Computed values

| Compound | Symmetry | System | Functional | Remark | ⁶⁹Ga isotropic hyperfine coupling [MHz] | ⁶⁹Ga anisotropic hyperfine parameter b (A∥ = a + 2b) [MHz] |
|---|---|---|---|---|---|---|
| wurtzite gallium(III) nitride | P63mc | B atom occupying a Ga lattice site adjacent to a N interstitial, charge +1, spin 1, about Cs symmetry, nucleus: Ga with 4 N at 1.89 to 2.12 Å, 2.12 Å from the atom with the most spin | PBEsol on HSE06 geometries | the isotropic part lacks core polarization | 14.7 | 4.19 |
| monoclinic gallia | - | O interstitial, charge -1, spin 1/2, about Ci symmetry, nucleus: Ga with 5 O at 1.86 to 2.00 Å, 2.0 Å from the atom with the most spin, mean of 2 alike | r2SCAN on HSE06 geometries | this charge is never the stable one; the isotropic part lacks core polarization; in a test radical the isotropic part was over 25% off the all-electron value | -76.8 | -1.29 |
| InGaZnO4 (indium gallium zinc oxide) | P2/m | O interstitial, Ga and Zn ordered in rows, charge -1, spin 1/2, about Cs symmetry, nucleus: Ga with 5 O at 1.90 to 1.94 Å, 1.92 Å from the atom with the most spin | HSE06 | this charge is never the stable one; the state is in doubt; the isotropic part lacks core polarization | -49.2 | 1.30 |
| cubic gallium(III) arsenide | - | F atom occupying an As lattice site, charge +1, spin 1/2, about Cs symmetry, nucleus: Ga with 3 As at 2.40 to 2.42 Å, 4.21 Å from the atom with the most spin | HSE06 | this charge is never the stable one; the isotropic part lacks core polarization | 30.7 | 14.9 |